DFT results

When Li₂TlGaSe₄ (Fmm2) is calculated with CAM-B3LYP (remark: doubtful: it includes the strain energy of another functional's geometry), the relative energy E_rel (reference: I4̄ ordering) is 14.29 meV/atom.